First-principles data

r2SCAN meta-GGA predicts that HfZrGe$_2$ (space group Pmc2$_1$) has an elastic constant (C11) of 205 GPa, an elastic constant (C12) of 77.4 GPa, an elastic constant (C13) of 109 GPa, an elastic constant (C22) of 272 GPa, an elastic constant (C23) of 73.7 GPa and an elastic constant (C33) of 217 GPa.
r2SCAN meta-GGA predicts that La$_9$Co$_2$In$_3$ (space group P-3m1) has an absorption of a small sphere in water (400 to 700 nm) of 17 μm²/μm³ and an absorption of a small sphere in water (700 to 1350 nm) of 5.6 μm²/μm³.